Simulation summary

Formula & System & Theory & Remark & log10 of the ZPE-corrected reverse rate constant in s⁻¹ at 125 °C & log10 of the ZPE-corrected reverse rate constant in s⁻¹ at 400 °C \\
\hline
O vacancy near the SiO2/Si0.5Ge0.5(001) interface, with Si0.5Ge0.5 strained to Si & 0.9 Å into the Si0.5Ge0.5 from interface 1, total charge 0, reaction: Si-Si + HF → Si-F + H-Si & RPBE + transition-state theory with a kT/h prefactor & one path at one site in one model; not checked against measurements & -13.0 & -2.2 \\
vacant O site near the interface between SiO2 and relaxed Si0.25Ge0.75(001) & 0.1 Å into the Si0.25Ge0.75 from interface 1, total charge 0, reaction: Si-Si + HF → Si-F + H-Si & r²SCAN+rVV10 + transition-state theory with a kT/h prefactor & one path at one site in one model; an end point may not be fully relaxed; the path dips below its end; not checked against measurements & -7.7 & 1.0 \\
a C dangling bond (backed by three Si) near the interface of SiO2 on the polar faces of 4H-SiC & 0.8 Å into the 4H-SiC from interface 2, the C face, (000-1), of 4H-SiC against SiO2, total charge +1, reaction: among the atoms of C-H + H in a bond of the channel, a step that breaks C-H and Si-H and forms C-H and C-Si & r²SCAN + transition-state theory with a kT/h prefactor & one path at one site in one model; a more direct path may be much lower; the products have a lower arrangement; the same calculation in HSE06 missed its lab check & 4.2 & 8.0 \\
O vacancy near the interface of a HfO2 and SiO2 bilayer on Si(110), HfO2 outermost & 0.9 Å into the amorphous HfO2 from interface 2, the first interface of SiO2 with HfO2, total charge +1, reaction: H in the O vacancy → the vacancy + H on a nearby anion & r²SCAN + transition-state theory with a kT/h prefactor & one path at one site in one model; the products have a lower arrangement; not checked against measurements & -1.4 & 4.7 \\